First-principles data

compound, case, method, remark, "Mo 3d5/2 core-level binding energy (CLBE, Fermi-level reference, aligned to one measured peak) [eV]", Mo 3d5/2 CLS relative to the substrate component [eV]
Mo(110) (clean surface), "surface Mo atom (bonded to 10 Mo, and to Al of the adsorbate; level with the adsorbate-free surface's top heavy atom; one of 2 alike) beside reacted AlCl3 (split into AlCl (on Mo) and 2 × Cl (on Mo)), coverage 0.89 per nm²", RPBE ΔSCF on r²SCAN+rVV10 geometries, "its lab check passed, but had no case like this; other products may be lower", 227.54, -0.36